Simulation summary

Calculations on Sc on Si's site at the C core of the basal 90° Shockley partial in SiC in P63mc (4H polytype, Burgers vector 1/3⟨1-100⟩, line along ⟨11-20⟩, glide plane (0001), core structure: glide set, with the double-period reconstruction, one defect per 12.3 Å of line) with r2SCAN yield a d$_{NN}$(Sc) at the dislocation core, q = -1 of 2.13 Å, a net atomic charge of Sc at the dislocation core from Löwdin population analysis, charge state -1 of 1.12 e, a lowest-energy site to core center distance (q = -1) of 3.5 Å and an excess Voronoi volume of its most stable site in the clean dislocation core, for charge state -1 of 6.5 %.

With PBEsol, we obtain for Sc_Cu at the 60° 1/2⟨110⟩ dislocation in Cu in Fm$\bar{3}$m, No. 225 (Burgers vector b = 1/2⟨110⟩, ξ = ⟨110⟩, glide on (111), linear defect density of 1 per 7.6 Å) a shortest interatomic distance to Sc at the core of 2.56 Å, a Löwdin atomic charge of Sc at the dislocation core of -0.10 e, a distance of the lowest-energy site from the dislocation core centre of 3.5 Å and a percentage excess in Voronoi volume at its preferred site in the pristine core of 5.9 %.